Calculated properties

Formula	Space group	System	Method	Remark	Electron affinity [eV]
CsRb2MgBr5	Immm	(100) surface, 7.9 Å film	HSE06 hybrid DFT	-	1.83
PoSbBr	P3m1	sheet, 2 layers	rVV10	doubtful	6.29